Simulation summary

At the PBEsol level, silicon(IV) oxide (SiO2) [Cc, monoclinic] (-0.75% biaxial strain in the (001) plane) shows an electron effective mass of 0.55 m_e. Experimentally, SiO2 (amorphous) has an electron mass of 0.5 m_e (film, tunnelling effective mass, thermally grown thin oxide, Fowler-Nordheim tunnelling).
According to HSE06+D3(BJ), C6H12Te2 [P-1] has an electron effective mass of 2.73 m_e.
At the PBEsol+D3(BJ) level, C14H14Cl2ZnN2O [P-1, triclinic] (on the lattice of C14H14Cl2HgN2O) (remark: doubtful) shows an electron effective mass of 6.85 m_e.
According to PBEsol, In4AlP2Sb3 [C2, monoclinic] (+1.8% shear strain between [001] and [010]) (remark: doubtful: the gap is so narrow that the bands may be inverted) has an electron effective mass of 0.03 m_e.
According to HSE06, CsTl2TaSe4 (cesium thallium tantalum selenide) [I-42m, tetragonal] (remark: doubtful) has an electron effective mass of 1.11 m_e.
At the r2SCAN+D3(BJ) level, C2HgN2 [I-42d, tetragonal] (at 2 GPa) shows an electron effective mass of 1.45 m_e.
At the r2SCAN level, salt of tartar (K2CO3) [P2_1/m, monoclinic] (on the lattice of Ag2CO3) (remark: doubtful) shows an electron effective mass of 2.11 m_e.
At the r2SCAN level, Rb2Na2AuBr2Cl [P2/m, monoclinic] shows an electron effective mass of 0.48 m_e.